Calculated properties

DFT (r2SCAN) gives WMoGe₄ (Cmmm) a lattice parameter along the a axis of 4.697 Å, a lattice parameter b of 8.186 Å, a cell length c of 4.696 Å, a crystal density of 10.49 g/cc and an average distance from each atom to its closest neighbor of 2.667 Å. DFT (r2SCAN) predicts that Cs2PdH4 (P42/mnm) (+1.2% uniaxial strain along [001]) has a lattice parameter along the a axis of 6.182 Å, a cell length c of 9.030 Å, a crystal density of 3.621 g/cc, an average distance from each atom to its closest neighbor of 2.078 Å, a shortest H–neighbor distance in the first coordination shell of 1.648 Å and a longest H–X distance (X = first-shell neighbor) of 1.650 Å. DFT (r2SCAN) gives Cs₂Li₂TiTe₄ (C222) a lattice parameter along the a axis of 6.714 Å, a lattice parameter b of 14.97 Å, a cell length c of 6.685 Å, a crystal density of 4.143 g/cc and an average distance from each atom to its closest neighbor of 2.949 Å. hybrid DFT (HSE06) gives Cd₃HgZn₂Te₆ (Cm) ((100) biaxial strain, ε = +3%) a lattice parameter along the a axis of 19.15 Å, a lattice parameter b of 4.671 Å, a cell length c of 9.351 Å, a crystal density of 5.870 g/cc, an average distance from each atom to its closest neighbor of 2.756 Å and a shortest Cd–neighbor distance in the first coordination shell of 2.838 Å. DFT (r2SCAN) predicts that TiIr2Ga (I4/mmm) has a lattice parameter along the a axis of 4.077 Å, a cell length c of 6.885 Å, a crystal density of 14.57 g/cc and an average distance from each atom to its closest neighbor of 2.668 Å. DFT (r2SCAN) predicts that RbPtO₆I (P312) has a lattice parameter along the a axis of 5.189 Å, a cell length c of 6.408 Å, a crystal density of 5.595 g/cc, an average distance from each atom to its closest neighbor of 2.030 Å, a shortest Rb–neighbor distance in the first coordination shell of 2.868 Å and a longest Rb–X distance (X = first-shell neighbor) of 2.868 Å. DFT (r2SCAN) gives Cs2NaInH6 (Fm-3m) (at 3 GPa) a lattice parameter along the a axis of 8.559 Å, a crystal density of 4.339 g/cc, an average distance from each atom to its closest neighbor of 2.203 Å, a shortest In–neighbor distance in the first coordination shell of 1.948 Å, a longest In–X distance (X = first-shell neighbor) of 1.948 Å and a ΔV/V of -9.654 %. DFT (r2SCAN) predicts that Mg₂OS (Pmmn) ((001) biaxial strain, ε = +1.6%) has a lattice parameter along the a axis of 3.575 Å, a lattice parameter b of 4.050 Å, a cell length c of 7.779 Å, a crystal density of 2.850 g/cc, an average distance from each atom to its closest neighbor of 2.150 Å and a shortest S–neighbor distance in the first coordination shell of 2.519 Å. DFT (r2SCAN) predicts that InGaPAs (Pmm2) has a lattice parameter along the a axis of 4.063 Å, a lattice parameter b of 4.089 Å, a cell length c of 5.817 Å, a crystal density of 4.990 g/cc, an average distance from each atom to its closest neighbor of 2.457 Å and a shortest Ga–neighbor distance in the first coordination shell of 2.409 Å. r2SCAN+D3(BJ) predicts that nitrous oxide (N₂O) (Pnma) (remark: doubtful) has a lattice parameter along the a axis of 5.950 Å, a lattice parameter b of 5.568 Å and a cell length c of 5.472 Å. DFT (r2SCAN) predicts that Zr₂CuPdAl₂ (C2/m) has a lattice parameter along the a axis of 8.934 Å, a lattice parameter b of 5.276 Å, a cell length c of 5.248 Å, a crystal density of 6.724 g/cc, an average distance from each atom to its closest neighbor of 2.736 Å and a conventional-cell β of 125.8 degrees. DFT (r2SCAN) gives Zr₂Ni₂Sn (Cmmm) ((010) biaxial strain, ε = +1.5%) a lattice parameter along the a axis of 4.083 Å, a lattice parameter b of 13.01 Å, a cell length c of 3.371 Å, a crystal density of 7.763 g/cc, an average distance from each atom to its closest neighbor of 2.568 Å and a shortest Ni–neighbor distance in the first coordination shell of 2.457 Å. DFT (r2SCAN) gives MgAuSb (F-43m) a lattice parameter along the a axis of 6.472 Å, a crystal density of 8.404 g/cc, an average distance from each atom to its closest neighbor of 2.803 Å and a mean bond length at the Au site for 8-fold coordination of 2.803 Å. DFT (r2SCAN) gives L12 TiIr₃ a lattice parameter along the a axis of 3.857 Å, a crystal density of 18.07 g/cc and an average distance from each atom to its closest neighbor of 2.728 Å. In experiments on TiIr3 (Pm-3m), a = 3.85 Å (AuCu3 type). hybrid DFT (HSE06) predicts that NiSiO3 (R-3) (-2.25% uniaxial strain along [0001]) has a lattice parameter along the a axis of 4.723 Å, a cell length c of 13.32 Å, a crystal density of 5.218 g/cc, an average distance from each atom to its closest neighbor of 1.803 Å, a shortest Si–neighbor distance in the first coordination shell of 1.757 Å and a longest Si–X distance (X = first-shell neighbor) of 1.816 Å. DFT (r2SCAN) gives NbW₄Mo (P3m1) a lattice parameter along the a axis of 4.506 Å, a cell length c of 5.511 Å, a crystal density of 15.84 g/cc and an average distance from each atom to its closest neighbor of 2.745 Å. r2SCAN+D3(BJ) predicts that rhombohedral Bi2Te3 (R-3m) (at 1.5 GPa) has a lattice parameter along the a axis of 4.353 Å, a cell length c of 30.58 Å, a crystal density of 7.950 g/cc, an average distance from each atom to its closest neighbor of 3.080 Å, a shortest Te–neighbor distance in the first coordination shell of 3.043 Å and a longest Te–X distance (X = first-shell neighbor) of 3.226 Å. In experiments on Bi2Te3 (R-3m) at ambient pressure, the density is 7.73 g/cm³ (298 K). In experiments on Bi2Te3 (tetradymite, R-3m) at ambient pressure, a = 4.383, c = 30.487 Å (298 K). hybrid DFT (HSE06) gives MgSbS₂Br (C2/m) a lattice parameter along the a axis of 12.80 Å, a lattice parameter b of 3.827 Å, a cell length c of 9.769 Å, a crystal density of 4.029 g/cc, an average distance from each atom to its closest neighbor of 2.536 Å and a conventional-cell β of 91.63 degrees. DFT (r2SCAN) predicts that Sc₂ZnGeO₆ (R3) has a lattice parameter along the a axis of 5.185 Å, a cell length c of 13.89 Å, a crystal density of 4.988 g/cc, an average distance from each atom to its closest neighbor of 1.949 Å, a shortest Sc–neighbor distance in the first coordination shell of 2.058 Å and a longest Sc–X distance (X = first-shell neighbor) of 2.169 Å. DFT (r2SCAN) gives aluminum niobate (AlNbO₄) (F-43m) a lattice parameter along the a axis of 8.273 Å, a crystal density of 2.157 g/cc and an average distance from each atom to its closest neighbor of 1.762 Å. DFT (r2SCAN) predicts that MgVPb (P4/nmm) (external pressure of 4 GPa) has a lattice parameter along the a axis of 4.027 Å, a cell length c of 7.090 Å, a crystal density of 8.158 g/cc, an average distance from each atom to its closest neighbor of 2.834 Å and a mean distance between the lead site and the 9 closest atoms of 2.846 Å. DFT (r2SCAN) predicts that potassium sodium niobate (KNaNb₂O₆) (Pm) ((001) biaxial strain, ε = -0.75%) has a lattice parameter along the a axis of 4.020 Å, a lattice parameter b of 3.911 Å, a cell length c of 8.059 Å, a crystal density of 4.507 g/cc, an average distance from each atom to its closest neighbor of 2.033 Å and a strain perpendicular to the (001) plane of 1.072 %. Experimentally, unstrained K0.5Na0.5NbO3 (alloy, monoclinic perovskite) has a density of 4.54 g/cm³ (ceramic, X-ray density, X-ray diffraction). DFT-PBEsol predicts that Ta₃NbN₄O₄ (P1) has a lattice parameter along the a axis of 4.953 Å, a lattice parameter b of 5.023 Å, a cell length c of 5.172 Å, a crystal density of 9.900 g/cc and an average distance from each atom to its closest neighbor of 2.017 Å. DFT (r2SCAN) gives MgYIr₂Ga₂ (P-3m1) a lattice parameter along the a axis of 4.316 Å, a cell length c of 6.547 Å, a crystal density of 10.02 g/cc and an average distance from each atom to its closest neighbor of 2.645 Å.